First-principles data

With HSE, we obtain for Cd5STe4 in R3m a calculated E_g^dir of 1.123 eV.
With HSE, we obtain for La4PAsSb2 in P2/m (+1% uniaxial strain along [001], other dimensions held) an electronic density of states near the Fermi level (within about 0.2 eV) of 0.057 states/eV per atom, a strain energy of 1.076 meV per atom and a longitudinal stress in uniaxial tension (+) or compression (−) of 1.105 GPa.